NiPtSe2 in R3m, on the lattice of PtNiTe2
functional: DFT (LDA)
average DOS within approximately ±0.2 eV of the Fermi level: 0.639 states/eV per atom
average Fermi velocity: 4.207 10⁵ m/s

TiMoTe4 in Pmn21
functional: DFT (LDA)
calculated band gap Eg: 0.00 eV

Cr4MnB2As in I4/mcm
functional: DFT-PBE
formation energy from the elements: -0.30 eV/atom

SnSi5C6 in P3m1, +1.5% uniaxial strain along [0001]
functional: GFN1-xTB (tight binding)
strain-induced change in total energy: 3.214 meV per atom
tension-positive uniaxial stress: 5.861 GPa